When the aqueous cleavage of the Si-O bond of Si(CH3)(OH)2-OSiH3 (a cluster model of a low-k organosilicate) by HF (6 further explicit waters, etchant at 1 mol/L, an alternative to the lowest path found, associative path) is calculated with r²SCAN-D4/SMD//B3LYP-D4 (remark: this method missed its lab check), the ΔG‡ at 25 °C (maximum rise in G from the reactants or any prior minimum) is 54.6 kJ/mol. We ran PBE0-D3(BJ)/SMD//B3LYP-D4 on Si-Si bond breaking in SiHF-Si by HF2⁻/NH4⁺ in water, edge site, ten-atom Si cage with H termination, (100)-face cluster model (3 more waters included explicitly, 1 mol dm⁻³ etchant with its components already associated, proceeds associatively) (remark: this method missed its lab check) and found that its ΔG‡ at 25 °C (maximum rise in G from the reactants or any prior minimum) is 67.9 kJ/mol and its log10(k_Eyring/s⁻¹) per bond at 25 °C with 1 mol/L pre-associated etchant is 0.9.